1. silanol-terminated SiO$_2$ (α-cristobalite, (101) face) with 4.9 single ≡Si–OH sites per nm², O atom (in H5O3Si2; bonded to O and Si; accepting an H bond from O) of the adsorbed product of the step O-SiH2(SiH3)* + O3 → O-SiH(SiH3)(OOOH)* (earlier: Si3H8 binds at O-H and loses SiH3 as SiH4), at a coverage of 0.61/nm²: r²SCAN ΔSCF on r²SCAN+rVV10 geometries (remark: not checked against measurements; the product may have lower forms) O 1s XPS shift, initial-state part (ref. O bonded to O in O$_3$ gas) -1.43 eV